Q: What does r²SCAN give for Fe$_4$AlSn (space group F$\bar{4}$3m, #216)?
A: The largest atomic moment is 2.76 μB, the magnetisation is 1.44 T, the size of the spin polarisation at Fermi level is 20 % and the lead of parallel spins over the best other order is 68 meV per magnetic atom.